Calculated properties

α-Ga2O3 (R-3c) with Mo on 1.56% of the Ga sites (6.5×10²⁰ cm⁻³), periodic array of neutral dopants, at the undoped r2SCAN lattice, no spin-orbit coupling
functional: r2SCAN
remark: not checked against measurements
mean position of the majority-spin Mo d resonance in the conduction band with respect to the valence band top: 6.78 eV
lower edge of the majority-spin Mo d band in the conduction band relative to the VBM: 6.73 eV
top of the spin-majority Mo d-derived band in the CB, measured from the VBM: 6.90 eV
occupation of the majority-spin Mo d level in the conduction band: 0.0 %
share on Mo of the majority-spin Mo d level in the conduction band: 30 %

Y+Mo co-substituted HfO₂ with the tetragonal P42/nmc structure (cation-site fractions: 6.25% Y, 3.12% Mo), stress-free, one quasi-random Hf29Y2MoO64 cell
functional: r2SCAN+rVV10
cell volume normalized per cation site: 33.30 Å3

Ba-substituted Pbca Hf₀.₅Zr₀.₅O₂ (antipolar orthorhombic), Ba/(all cations) = 6.25%, compensating O vacancy site fraction = 3.12%, clamped to the polar phase's (111) plane at +2% biaxial strain, in its own lowest orientation, one quasi-random Hf15Zr15Ba2O62 cell
functional: r2SCAN+rVV10
remark: not checked against measurements
smallest of the three pseudocubic lattice parameters: 5.055 Å
intermediate pseudocubic lattice constant: 5.172 Å
longest pseudocubic lattice parameter: 5.334 Å

aqueous conversion of [Pt(CH3N5)(OH)4(H2O)] (octahedral, singlet, ligand bound by 1 ring N, protonated at ring N) to [Pt(CH2N5)(OH)3(H2O)2] (octahedral, singlet, ligand bound by 1 ring N), balanced by liquid water; ligand, in any protonation state: 5-aminotetrazolate
functional: ωB97M-V/SMD//B3LYP-D4 with 12 explicit outer waters and a learned potential's vibrations
remark: not checked against measurements; unsure by about 10 kJ/mol
standard Gibbs free energy change at 25 °C: 17.0 kJ/mol

HZO (Pc), La_Zr–Al_Hf complex, polar orthorhombic phase, Hf and Zr in alternate (001) planes, charge -1, spin 1/2, about C1 symmetry, nucleus: Hf with 7 O at 2.02 to 2.35 Å, 3.65 Å from the atom with the most spin
functional: HSE06
remark: this charge is never the stable one; the isotropic part lacks core polarization
smallest-magnitude principal value of the ¹⁷⁷Hf hyperfine tensor: -3.27 MHz
intermediate-magnitude principal value of the ¹⁷⁷Hf hyperfine tensor: -6.48 MHz
largest-magnitude principal value of the ¹⁷⁷Hf hyperfine tensor: -6.94 MHz

N on C's site with added H near the interface of nitrided SiO2 on the polar faces of 4H-SiC, 1.4 Å into the 4H-SiC from interface 1, the Si face, (0001), of 4H-SiC against nitrided SiO2
functional: HSE06
remark: one site in one model; its depth differs with its charge; not checked against measurements
dissociation energy to interstitial H 4.9 Å inside the 4H-SiC, Fermi level at the top of the 4H-SiC valence band: 1.55 eV
energy to release H into an interstitial site 4.9 Å into 4H-SiC, Fermi level mid-gap in 4H-SiC: 1.55 eV

hydroxylated MgO(111), with 13.1 bridging OH per nm², band of the antisymmetric C-H stretch of CH3 bonded to N (3 modes per cell) at the reacting site after the step O-H* + Hf(NMe2)4 → O-Hf(NMe2)3* + HNMe2, 0.9 nm² cell
functional: PBEsol
remark: not checked against measurements; the product may have lower forms; rough, from few k-points
infrared intensity per cell, sum of the two in-plane polarizations: 84 km/mol

a shorted capacitor of polar (Pca21) Hf0.5Zr0.5O2 (001) between Re(0001) electrodes, 8 cation planes thick, ordered alloy, hcp Re strained to fit the film, abrupt single-domain model, polarization counted from cubic fluorite
functional: self-consistent HSE06 on r2SCAN+rVV10 geometries
remark: not checked against measurements; the electrode is strained by up to 5.5%; a hybrid is unreliable in the metal
out-of-plane E-field in the film (negative if depolarizing): 5.8 MV/cm